Task: estimate the r2SCAN result for K3Ba2P [R-3m, No. 166].
Answer: bulk modulus 6 GPa

Task: estimate the r2SCAN result for RbHgAlSe3 [P2_1/c, No. 14].
Answer: volume 33 Å³/atom

Q: What does r2SCAN give for LiMgPdSn-type MnFeCoSi?
A: The calculated band gap is 0.0 eV.

Task: estimate the r2SCAN+U result for Sm2Gd2Cu2TiO10 [P2_1, No. 4] (remark: 4f moments left out).
Answer: largest atomic moment 6.83 μB, magnetisation 0.00 T and lead of parallel spins over the best other order -73.2 meV per magnetic atom

Task: estimate the HSE06 result for CsScBr4 [P-1, No. 2].
Answer: calculated band gap 4.5 eV

Q: What does r2SCAN give for Hf2B2C [R-3m, No. 166]?
A: The formation energy is -1.0 eV/atom.

Task: estimate the r2SCAN+U result for Hf3V4O16 [I-42d].
Answer: formation energy -2.9 eV/atom

Task: estimate the r2SCAN+rVV10 result for the (132) surface of Li6Cd5SnSb4 [I-4].
Answer: surface energy 0.5 J/m2